Computed values

Rh in place of one W atom 1.5 Å below the W(100) surface was studied in r2SCAN+rVV10 on rescaled rev-vdW-DF2 geometries (remark: the same calculation in rev-vdW-DF2 missed its lab check on pure metals), where its Rh-for-W substitution energy vs. solid rhodium and tungsten equals 1.10 eV and its energy of segregation from the corresponding site 4.6 Å deep to this site (negative if favorable) equals 0.30 eV.

B_W in a-W64B20N16 (averaged over sites) was studied in RPBE on r2SCAN geometries (remark: not checked against measurements; a learned potential made the glass), where its substitution energy with bulk B and bulk W as reference states equals 1.11 eV.

Within rev-vdW-DF2, one substitutional hafnium atom on the titanium sublattice 0.6 Å beneath the Si/Ti-terminated (131) facet of TiSi2 in the C54 structure (indexed with a < b < c) (remark: this method missed its lab check on pure metals) is found to have a Hf-for-Ti substitution energy vs. solid hafnium and titanium of 0.30 eV and an energy of segregation from the corresponding site 4.6 Å deep to this site (negative if favorable) of -0.04 eV.

Zr substituting for one Ti atom at a depth of 1.3 Å in Al-terminated γ-TiAl(110) (Miller indices refer to the four-atom cell) was studied in BEEF-vdW on rescaled rev-vdW-DF2 geometries (remark: the same calculation in rev-vdW-DF2 missed its lab check on pure metals), where its Zr-for-Ti substitution energy vs. solid zirconium and titanium equals 0.02 eV and its energy of segregation from the corresponding site 4.2 Å deep to this site (negative if favorable) equals -0.09 eV.

Within rev-vdW-DF2, Ta in place of one Si atom 5.6 Å below the Si-terminated ZrSi2(021) surface (axes c < a < b, Ta relaxes off the site) (remark: this method missed its lab check on pure metals) is found to have a Ta-for-Si substitution energy vs. solid tantalum and silicon of 1.96 eV.

Within RPBE on r2SCAN geometries, Ge_Ta in a-Cu50Ta50 (averaged over sites) (remark: not checked against measurements; a learned potential made the glass; only 2 sites gave a value) is found to have a substitution energy with bulk Ge and bulk Ta as reference states of -0.23 eV.

Within rev-vdW-DF2, the Ti(0001) slab with a single Ir-for-Ti substitution at 4.5 Å depth (remark: this method missed its lab check on pure metals; magnetic, but relaxed without spin) is found to have an Ir-for-Ti substitution energy vs. solid iridium and titanium of -1.49 eV.

B in place of one Ti atom 0.4 Å below the Si/Ti-terminated TiSi(210) surface (axes b < c < a, B relaxes off the site) was studied in r2SCAN+rVV10 on rescaled rev-vdW-DF2 geometries (remark: the same calculation in rev-vdW-DF2 missed its lab check on pure metals), where its formation energy of substitutional B at the Ti site relative to BH3(g) − 3/2 H2(g) and Ti(s) equals 1.58 eV and its energy of segregation from the corresponding site 5.1 Å deep to this site (negative if favorable) equals -1.49 eV.

Within PBEsol on r2SCAN geometries, Y_Ni in a-Ni60Nb40 (averaged over sites) (remark: not checked against measurements; a learned potential made the glass; only 2 sites gave a value) is found to have a substitution energy with bulk Y and bulk Ni as reference states of 1.88 eV.

Bi_Ti in a-TiB2 (averaged over sites) was studied in DFT-r2SCAN (remark: not checked against measurements; a learned potential made the glass), where its substitution energy with bulk Bi and bulk Ti as reference states equals 6.24 eV.

Within r2SCAN+rVV10 on rescaled rev-vdW-DF2 geometries, substitutional Ru replacing one Ti atom at a depth of 2.2 Å beneath the TiN(100) surface (remark: the same calculation in rev-vdW-DF2 missed its lab check on pure metals) is found to have a Ru-for-Ti substitution energy vs. solid ruthenium and titanium of 4.84 eV and an energy of segregation from the corresponding site 4.2 Å deep to this site (negative if favorable) of -0.49 eV.

In on Ti's site in amorphous Ti35Al15N50 (mean over sites) was studied in RPBE on r2SCAN geometries (remark: not checked against measurements; a learned potential made the glass), where its substitution energy with bulk In and bulk Ti as reference states equals 3.59 eV.